Computed values

When a F<sub>i</sub> center in Al<sub>3</sub>Ni<sub>2</sub> (P-3m1, trigonal) (having pushed one Ni off its site) is calculated with r2SCAN meta-GGA, the F offset from the closest perfect-lattice Ni site is 1.16 Å.